Calculated properties

Calculations on AgNi₃Hf₂ (space group P4mm) with DFT-r2SCAN yield a plasma frequency of 4.05 eV, an rms Fermi velocity ⟨v_F²⟩^(1/2) of 4.94 ×10⁵ m/s, a λ × ρ0 of 15.4 ×10⁻¹⁶ Ω m², an ωp,min of 3.17 eV, a largest principal plasma frequency of 4.42 eV and a ρ0λ along the best axis of 13.0 ×10⁻¹⁶ Ω m².